Computed values

According to DFT-r2SCAN, tetragonal KMnP in #129 (evaluated at temperature T = 600 K) has a median v_g of heat-carrying phonons along the direction of lowest κ of 1.2 km s⁻¹ and a median τ_ph (heat carriers, lowest-κ direction) of 9.7 ps. At the DFT-r2SCAN level, CaMoN3 in C2/m (at 300 K) shows a median group velocity v_g of the heat carriers in the direction of maximum thermal conductivity of 2.7 km s⁻¹ and a median lifetime of heat-carrying phonons along the direction of highest thermal conductivity of 5.5 ps. At the DFT-r2SCAN level, monoclinic CuAs2O6 in #12 (evaluated at temperature T = 300 K) shows a median v_g of heat-carrying phonons along the direction of lowest κ of 2.1 km s⁻¹ and a median τ_ph (heat carriers, lowest-κ direction) of 12 ps. At the r²SCAN+rVV10 level, orthorhombic K2GeAs2 in #72 (evaluated at temperature T = 300 K) shows a median group velocity v_g of the heat carriers in the direction of maximum thermal conductivity of 2.2 km s⁻¹ and a median lifetime of heat-carrying phonons along the direction of highest thermal conductivity of 6.2 ps. At the DFT-r2SCAN level, monoclinic Y2(CN2)3 in #12 (evaluated at temperature T = 300 K) shows a median v_g of heat-carrying phonons along the direction of lowest κ of 2.4 km s⁻¹ and a median τ_ph (heat carriers, lowest-κ direction) of 10 ps. According to DFT-r2SCAN, orthorhombic Sc2Se2S in #71 (evaluated at temperature T = 300 K) has a median v_g of heat-carrying phonons along the direction of lowest κ of 2.0 km s⁻¹ and a median τ_ph (heat carriers, lowest-κ direction) of 31 ps. According to DFT-r2SCAN, trigonal BaPtTeO6 in #149 (evaluated at temperature T = 300 K) has a median v_g of heat-carrying phonons along the direction of lowest κ of 1.6 km s⁻¹ and a median τ_ph (heat carriers, lowest-κ direction) of 19 ps. At the DFT-r2SCAN level, trigonal CaSiTeO6 in #149 (evaluated at temperature T = 300 K) shows a median group velocity v_g of the heat carriers in the direction of maximum thermal conductivity of 3.1 km s⁻¹ and a median lifetime of heat-carrying phonons along the direction of highest thermal conductivity of 11 ps. At the r²SCAN+rVV10 level, hexagonal WMoTe4 in #187 (evaluated at temperature T = 300 K) shows a median v_g of heat-carrying phonons along the direction of lowest κ of 1.2 km s⁻¹ and a median τ_ph (heat carriers, lowest-κ direction) of 130 ps. According to DFT-r2SCAN, orthorhombic Ga5P3Se2S in #25 (evaluated at temperature T = 300 K) has a median v_g of heat-carrying phonons along the direction of lowest κ of 1.7 km s⁻¹ and a median τ_ph (heat carriers, lowest-κ direction) of 68 ps. According to DFT-r2SCAN, CsNbO3 in P21/c (at 300 K) has a median v_g of heat-carrying phonons along the direction of lowest κ of 0.86 km s⁻¹ and a median τ_ph (heat carriers, lowest-κ direction) of 5.8 ps. According to DFT-r2SCAN, monoclinic LiYW2O8 in #13 (evaluated at temperature T = 300 K) has a median v_g of heat-carrying phonons along the direction of lowest κ of 1.3 km s⁻¹ and a median τ_ph (heat carriers, lowest-κ direction) of 3.2 ps. According to DFT-r2SCAN, monoclinic CuCrZrS4 in #8 (evaluated at temperature T = 300 K) has a median v_g of heat-carrying phonons along the direction of lowest κ of 2.0 km s⁻¹ and a median τ_ph (heat carriers, lowest-κ direction) of 32 ps. At the r²SCAN+rVV10 level, monoclinic TeSe2 in #5 (evaluated at temperature T = 300 K) shows a median group velocity v_g of the heat carriers in the direction of maximum thermal conductivity of 1.6 km s⁻¹ and a median lifetime of heat-carrying phonons along the direction of highest thermal conductivity of 11 ps. According to r²SCAN+rVV10, monoclinic CrSbSe3 in #11 (evaluated at temperature T = 300 K) has a median group velocity v_g of the heat carriers in the direction of maximum thermal conductivity of 1.6 km s⁻¹ and a median lifetime of heat-carrying phonons along the direction of highest thermal conductivity of 22 ps. According to r²SCAN+rVV10, monoclinic MoO(P2O7) in #12 (evaluated at temperature T = 300 K) has a median group velocity v_g of the heat carriers in the direction of maximum thermal conductivity of 2.8 km s⁻¹ and a median lifetime of heat-carrying phonons along the direction of highest thermal conductivity of 4.2 ps.